Computed values

| compound | space group | functional | atomic volume [Å³ per atom] |
|---|---|---|---|
| SrTiSb₂ | #166 | PET-OMAD-S (machine-learned potential) | 27.3 |
| LaSeO3F | P21/m | SevenNet-l3i5+D3(BJ) (machine-learned potential) | 19.2 |